DFT results

* wurtzite GaN with In on 41.7% of the cation sites, stress-free, one quasi-random Ga28In20N48 cell: LDA (remark: the same calculation in r2SCAN+rVV10 missed its lab check) optical permittivity perpendicular to c 6.86, optical permittivity along c 7.08